Calculated properties

Calculations on the (10-10) surface of wurtzite HgS [P63mc] (7.2 Å film) with DFT-PBEsol yield a computed smallest direct gap of 0.618 eV. Experiment gives bulk HgS (red HgS, P3121) a band gap of 2.1 eV.
Calculations on the (11-20) surface of InGaAsSb [R3m] (8.8 Å film) with PBEsol+D3(BJ) yield an ionization potential of 4.8 eV.
With DFT-r2SCAN, we obtain for a 2D form of InGa3S4 (remark: doubtful) an ionization potential of 6.4 eV.
With CHGNet 0.3.0 (machine-learned potential), we obtain for the (111) surface plane of cuprite Cu2O (7.5 Å thick layer) a surface energy of 0.5 J/m2.
With DFT-PBE, we obtain for Se substituting for Cl in Rb2Cs2PCl [R-3m] (1 in 4) a computed gap between filled and empty levels of 0.000 eV.
With DFT-r2SCAN, we obtain for a Mo atom occupying a vanadium lattice site (Mo_{V}) in Li2CuVS4 [P-42m, tetragonal] (1 out of 4) (remark: doubtful: it includes the strain energy of another functional's geometry) a substitution energy of 1.7 eV.
Calculations on the (100) surface plane of beta-Ga2O3 [C2/m, monoclinic] (11.9 Å thick layer) with DFT-PBEsol yield a surface energy of 0.6 J/m2.
Calculations on Zr3WRu2Si3 [Amm2, orthorhombic] with DFT-r2SCAN yield a density of states within about 0.4 eV of the Fermi level of 0.351 states/eV per atom.
Calculations on a neutral Si-site vacancy (VSi) (site 2 of 2) in GeSi5N8 [I-4, tetragonal] (28 atoms/cell) with HSE03 yield a computed widest gap near the Fermi level of 2.421 eV, a computed gap between filled and empty levels of 1.109 eV, a net spin moment of the cell of 4 μB and a largest spin moment on one atom of 0.512 μB.
Calculations on a neutral La vacancy in Ca3La3Pb2 [R-3m] (32-atom cell) with DFT-PBEsol yield a density of states within about 0.4 eV of the Fermi level of 0.886 states/eV per atom.
With r²SCAN+D3(BJ)-ATM, we obtain for the (110) surface plane of TiZrC2 [P4/mmm, tetragonal] (6.8 Å thick layer) a work function of 3.9 eV.
With DFT-r2SCAN, we obtain for a neutral Te-site vacancy (VTe) (site 1 of 6) in a sheet of Bi3SbTe6 (20 atoms/cell) an electron affinity of 4.4 eV.